Computed values

At the r2SCAN+rVV10 level, the reaction Hf(NO3)4 → HfN4O12* (with its ring open) at a full inhibitor layer of aniline (bound by aniline → C6H6N* + ½ H2; 2.0 per nm²) on clean (110) surface of tungsten (surface cell area 1.48 nm²) (remark: not checked against measurements; other bonds change too) shows a reaction energy (from the separated reactants to the adsorbed products) of -10.34 eV.
At the rev-vdW-DF2 level, the reaction Pt(CH3)2(cod)* → Pt(cyclo[CH2CH2CHCHCH2CHCHCH])(CH3)2* + H* on Si-terminated PtSi(011) (axes b < a < c) (cod: 1,5-cyclooctadiene) (remark: this method missed its lab check; it probably has a faster way to split) shows an activation barrier from the adsorbed reactant of 1.35 eV and an energy of the transition state relative to the gas-phase reactant of -0.68 eV.